trigonal ordered Cd0.5Hg0.5Te (space group P3m1, No. 156), shear strain of +1.8% between the [11-20] and [1-100] directions | DFT-PBE | E_strain: 0.365 meV per atom | shear stress: 0.199 GPa
orthorhombic HfCuNaSe3 (space group Pnma, No. 62), +3.6% [001] uniaxial strain | DFT-PBEsol | E_strain: 7.231 meV per atom | applied uniaxial stress (σ > 0 for tension): 2.994 GPa
monoclinic Sn5CdO6 (space group Cm, No. 8), +1.5% [100] uniaxial strain | r²SCAN+rVV10 | E_strain: 1.010 meV per atom | applied uniaxial stress (σ > 0 for tension): 1.320 GPa
MoSeTe, sheet, -1.2% uniaxial strain in its plane, at right angles to a shortest lattice vector | Stillinger-Weber (force field) | E_strain: 1.398 meV per atom | uniaxial stress (tension positive): -1.093 N/m
Ag8Cu7Al (space group P3m1), -1.5% uniaxial strain along [11-20] | PET-OMat-S (machine-learned potential) | E_strain: 1.003 meV per atom | applied uniaxial stress (σ > 0 for tension): -1.460 GPa
monoclinic ordered Hf0.25Ti0.75O2 (space group C2/m, No. 12), (100) plane strained biaxially by -2% | DFT-PBEsol | E_strain: 8.941 meV per atom | average of the two in-plane principal stresses (tension taken as positive): -6.390 GPa
Sn2Ge2Se5S3, sheet, -2.4% biaxial strain in its plane | PET-MAD-S 1.6 (machine-learned potential) | E_strain: 14.39 meV per atom | avg. in-plane σ2D (tension > 0): -2.589 N/m
Zr7P4O8 (space group P-1), +1.5% uniaxial strain along [010], other dimensions held | DFT-PBEsol | E_strain: 1.459 meV per atom | applied uniaxial stress (σ > 0 for tension): 2.250 GPa
tetragonal BaSrTi2O6 (BST50) (space group P4/mmm, No. 123), (100) plane strained biaxially by +1.2% | CHGNet 0.3.0 (machine-learned potential) | E_strain: 3.030 meV per atom | average of the two in-plane principal stresses (tension taken as positive): 3.170 GPa
MgSnO2 (space group Imma), +1.5% uniaxial strain along [010], other dimensions held | PBE+D3(BJ) | E_strain: 2.501 meV per atom | applied uniaxial stress (σ > 0 for tension): 3.238 GPa
Ga3Al2P5 (space group Cm), -3% uniaxial strain along [100] | GFN1-xTB (tight binding) | E_strain: 7.497 meV per atom | applied uniaxial stress (σ > 0 for tension): -3.664 GPa
tetragonal Ta2BaLi2O7 (space group I4/mmm, No. 139), +1.5% [110] uniaxial strain | DFT-PBEsol | E_strain: 1.995 meV per atom | applied uniaxial stress (σ > 0 for tension): 3.675 GPa
beta-Si3N4 (space group P63/m), +4.5% uniaxial strain along [11-20], other dimensions held | DFT-PBE (remark: doubtful) | E_strain: 25.93 meV per atom
monoclinic NiHfGeSi (space group Pm, No. 6), (001) plane strained biaxially by -1.2% | PET-OMat-S (machine-learned potential) | E_strain: 2.363 meV per atom | average of the two in-plane principal stresses (tension taken as positive): -2.023 GPa
trigonal Se (selenium) (space group P3121, No. 152), (0001) plane strained biaxially by +1.5% | PBE+D3(BJ) | E_strain: 0.843 meV per atom | average of the two in-plane principal stresses (tension taken as positive): 0.415 GPa
cubic AlCo2Cr (space group Fm-3m, No. 225), (111) plane strained biaxially by +0.5% | MACE-MPA-0 (machine-learned potential) | E_strain: 0.674 meV per atom | average of the two in-plane principal stresses (tension taken as positive): 1.839 GPa
scheelite lanthanum niobate, (001) plane strained biaxially by +0.5% | DFT-PBE | E_strain: 0.494 meV per atom | average of the two in-plane principal stresses (tension taken as positive): 1.091 GPa
trigonal Zn2HgCdSe4 (space group P3m1, No. 156), under biaxial strain of +2% in the (11-20) plane, other dimensions fixed | MACE-MPA-0 (machine-learned potential) | E_strain: 7.132 meV per atom | average of the two in-plane principal stresses (tension taken as positive): 2.027 GPa
rhombohedral Cd4KP3 (space group R-3m, No. 166), (0001) plane strained biaxially by +3% | DFT-PBEsol | E_strain: 13.62 meV per atom | average of the two in-plane principal stresses (tension taken as positive): 2.952 GPa
HgBr (space group I4/mmm), -0.8% uniaxial strain along [100] | r²SCAN+D3(BJ) | E_strain: 0.011 meV per atom | applied uniaxial stress (σ > 0 for tension): -0.009 GPa
rhombohedral ZnHgSSe (space group R3m, No. 160), (0001) plane strained biaxially by +3% | DFT-PBE | E_strain: 10.63 meV per atom | average of the two in-plane principal stresses (tension taken as positive): 2.373 GPa
Ta2MoOs (space group Fm-3m), -1.5% biaxial strain in the (001) plane | SevenNet-l3i5 (machine-learned potential) | E_strain: 3.654 meV per atom | average of the two in-plane principal stresses (tension taken as positive): -2.341 GPa
BiSb3Te6 (space group Cm), +2.4% biaxial strain in the (100) plane | PBE+D3(BJ) | E_strain: 7.465 meV per atom | average of the two in-plane principal stresses (tension taken as positive): 1.516 GPa
rhombohedral CoAsO3 (space group R3c, No. 161), (0001) plane strained biaxially by +3% | DFT-PBEsol | E_strain: 16.76 meV per atom | average of the two in-plane principal stresses (tension taken as positive): 8.478 GPa | electronic density of states near the Fermi level (within about 0.2 eV): 0.283 states/eV per atom